Simulation summary

When Si: the Si(001) surface with 2 As and 4 H added, structure c552c2 is calculated with PBEsol, the energy from the start is 0.58 eV.